Computed values

Q: What does rev-vdW-DF2 give for the band of the O-H stretch of weakly hydrogen-bonded OH bonded to Si (the 2nd highest in wavenumber of 3 such; one mode per cell) at the reacting site after the step Zr-O-H* + HfCl4 → Zr-O-HfCl3* + HCl (earlier: ZrCl4 binds at O-H and loses Cl as HCl, then H2O replaces the grafted group's Cl with OH, releasing HCl (three times)) on α-cristobalite SiO2(101) slab bearing 4.9 single silanols (≡Si-OH) per square nanometer of surface (lateral cell size 1.6 nm²) (remark: such values missed their lab check in r2SCAN+rVV10; the product may have lower forms)?
A: The harm. freq. is 3547 cm⁻¹.